When cobalt on the magnesium site (Co_Mg) in Cd₂Mg₂Te₃Se in C2, #5 is calculated with r2SCAN+rVV10 with HSE06 band edges, the number of unpaired electrons per defect of charge +1 is 4, the number of unpaired electrons per defect of charge 0 is 3 and the number of unpaired electrons per defect of charge -1 is 2.

When a phosphorus-site vacancy (V_P) in CdSiAsP in I2₁2₁2₁, #24 is calculated with r2SCAN with HSE06 band edges (remark: further charges may be stable), the number of unpaired electrons per defect of charge +3 is 0.00, the number of unpaired electrons per defect of charge +1 is 0.00, the number of unpaired electrons per defect of charge 0 is 1, the number of unpaired electrons per defect of charge -1 is 0.00 and the number of unpaired electrons per defect of charge -2 is 1.

We ran r2SCAN with HSE06 band edges on tungsten on the antimony site (W_Sb) in wurtzite-derived Mg₂SbN₃ in Cmc2₁, #36 (remark: further charges may be stable) and found that its number of unpaired electrons per defect of charge +1 is 0.00 and its number of unpaired electrons per defect of charge 0 is 1.

When a silver antisite on the yttrium site (Ag_Y) in AgYSe₂ in P2₁2₁2₁, #19 is calculated with r2SCAN with HSE06 band edges (remark: further charges may be stable), the number of unpaired electrons per defect of charge -1 is 1 and the number of unpaired electrons per defect of charge -2 is 0.00.

We ran r2SCAN with HSE06 band edges on nitrogen on the phosphorus site (N_P) in marcasite-type FeP₂ and found that its number of unpaired electrons per defect of charge +1 is 1 and its number of unpaired electrons per defect of charge 0 is 0.00.

When an oxygen-site vacancy (V_O) in pseudowollastonite-type BaGeO₃ (8f lattice site located at 0.22, 0.41, 0.39) is calculated with r2SCAN with HSE06 band edges (remark: further charges may be stable), the number of unpaired electrons per defect of charge +2 is 0.00, the number of unpaired electrons per defect of charge +1 is 1 and the number of unpaired electrons per defect of charge 0 is 0.00.

When barium on the cesium site (Ba_Cs) in orthorhombic Cs₂SO₄ (4c site (0.01, 0.25, 0.2)) is calculated with r2SCAN with HSE06 band edges (remark: further charges may be stable), the number of unpaired electrons per defect of charge +1 is 0.00 and the number of unpaired electrons per defect of charge 0 is 1.

When Si on Se's site in Cu2SiSe3 in Cc (site 4a at 0.39 0.08 0.14) is calculated with r2SCAN with HSE06 band edges (remark: further charges may be stable), the number of unpaired electrons per defect of charge -1 is 1 and the number of unpaired electrons per defect of charge -2 is 0.00.

We ran r2SCAN+rVV10 with HSE06 band edges on a hydrogen interstitial defect (Hᵢ) in GeSe₂ in Fdd2, #43 and found that its number of unpaired electrons per defect of charge +1 is 0.00, its number of unpaired electrons per defect of charge 0 is 1 and its number of unpaired electrons per defect of charge -1 is 0.00.

When nitrogen on the oxygen site (N_O) in ordered inverse spinel SnZn₂O₄ in P4₁22, #91 (8d site (0.26, 0.48, 0.99)) is calculated with r2SCAN with HSE06 band edges, the number of unpaired electrons per defect of charge +1 is 0.00, the number of unpaired electrons per defect of charge 0 is 1 and the number of unpaired electrons per defect of charge -1 is 0.00.

When fluorine on the sulfur site (F_S) in ScPSe₃S in P1̄, #2 is calculated with r2SCAN+rVV10 with HSE06 band edges, the number of unpaired electrons per defect of charge +1 is 0.00, the number of unpaired electrons per defect of charge 0 is 1 and the number of unpaired electrons per defect of charge -1 is 0.00.

When carbon on the tellurium site (C_Te) in ZnTe is calculated with r2SCAN+rVV10 with HSE06 band edges (remark: further charges may be stable), the number of unpaired electrons per defect of charge -1 is 1 and the number of unpaired electrons per defect of charge -2 is 0.00.